Computed values

| Crystal | Space group | System | Functional | Result |
|---|---|---|---|---|
| CoPd | P6̄m2, no. 187 | keeping the CoAg lattice | PBEsol | mean NN distance 2.665 Å; average nearest-neighbor distance at the 12-coordinate Pd site 2.691 Å |
| Sr2ZrSnO6 | Fm-3m | on the lattice of Sr2TiSnO6 | PBEsol | mean NN distance 2.148 Å; average nearest-neighbor distance at the 6-coordinate Zr site 2.002 Å |